Simulation summary

We ran r2SCAN on HfPtGe (Pnma) (+1.5% biaxial strain in the (010) plane) and found that its E_strained − E_unstrained is 6.614 meV/atom and its mean in-plane stress (negative in compression) is 4.106 GPa.
We ran GFN1-xTB (tight binding) on Ti6C3N2 (C2/m) (-3% biaxial strain in the (010) plane) and found that its E_strained − E_unstrained is 22.24 meV/atom and its mean in-plane stress (negative in compression) is -12.24 GPa.
When Hf2Ge (I4/mcm) (+1.5% uniaxial strain along [001], other dimensions held) is calculated with r2SCAN, the E_strained − E_unstrained is 3.539 meV/atom and the σ_uniaxial (tensile > 0) is 3.882 GPa.
When Cd5Hg3Se6Te2 (R3m, No. 160) (+0.75% [1-100] uniaxial strain) is calculated with Stillinger-Weber (force field), the E_strained − E_unstrained is 0.308 meV/atom and the σ_uniaxial (tensile > 0) is 0.456 GPa.
When MnCo2Al (Fm-3m) (-0.8% biaxial strain in the (110) plane) is calculated with MACE-MPA-0 (machine-learned potential), the E_strained − E_unstrained is 1.881 meV/atom and the mean in-plane stress (negative in compression) is -3.276 GPa.
We ran PET-OMat-S (machine-learned potential) on PdSn3 (Cmce) (+3% biaxial strain in the (100) plane, other dimensions held) and found that its E_strained − E_unstrained is 18.46 meV/atom and its mean in-plane stress (negative in compression) is 3.734 GPa.
When Pb5SnSe6 (P-3m1, No. 164) ((11-20) in-plane biaxial strain of +2%) is calculated with PBEsol, the E_strained − E_unstrained is 6.596 meV/atom and the mean in-plane stress (negative in compression) is 1.867 GPa.
When 4H-Ag (P63/mmc) (-1% uniaxial strain along [0001]) is calculated with SCC-DFTB (tight binding) (remark: doubtful: the k-mesh, or the interpolation on it, may be too coarse), the E_strained − E_unstrained is 0.594 meV/atom and the σ_uniaxial (tensile > 0) is -0.831 GPa.
When Ba3Sc4O9 (R-3, No. 148) ((0001) in-plane biaxial strain of -3%) is calculated with PET-MAD-S 1.6+D3(BJ) (machine-learned potential), the E_strained − E_unstrained is 25.55 meV/atom and the mean in-plane stress (negative in compression) is -9.648 GPa.
When B20 CrSi (+3% biaxial strain in (110), no Poisson relaxation) is calculated with PET-OMat-S (machine-learned potential), the E_strained − E_unstrained is 26.52 meV/atom and the mean in-plane stress (negative in compression) is 10.86 GPa.
We ran r2SCAN on Mg4Pt2Ag (R-3m) (-2.4% biaxial strain in the (0001) plane, other dimensions held) (remark: doubtful) and found that its E_strained − E_unstrained is 15.06 meV/atom.
When UFe2Ge2 (I4/mmm) (+2% uniaxial strain along [001]) is calculated with SevenNet-0 (machine-learned potential), the E_strained − E_unstrained is 2.015 meV/atom and the σ_uniaxial (tensile > 0) is 2.017 GPa.
When Co2NiAl5 (I4mm, No. 107) (+1.2% [100] uniaxial strain) is calculated with EAM (force field), the E_strained − E_unstrained is 1.119 meV/atom and the σ_uniaxial (tensile > 0) is 2.410 GPa.
We ran EAM (force field) on Ag5Pd3Al (Imm2, No. 44) ((010) in-plane biaxial strain of +2.4%) and found that its E_strained − E_unstrained is 10.07 meV/atom and its mean in-plane stress (negative in compression) is 4.021 GPa.
We ran MACE-MPA-0 (machine-learned potential) on chalcopyrite AgAlSe2 (-1% [001] uniaxial strain) and found that its E_strained − E_unstrained is 0.189 meV/atom and its σ_uniaxial (tensile > 0) is -0.237 GPa.
When WC-type NbN (strained +1.5% in shear between [1-100] and [0001]) is calculated with CHGNet 0.3.0 (machine-learned potential), the E_strained − E_unstrained is 0.473 meV/atom and the shear stress component is 0.956 GPa.